Simulation summary

Calculations on Ca$_2$GdRuO$_6$ [P2$_1$/c] with r2SCAN yield a magnetization M of 0.0 μ_B/atom.
Calculations on Bi3FeO7 [P21] with r2SCAN+U yield a magnetization M of 0.0 μ_B/atom.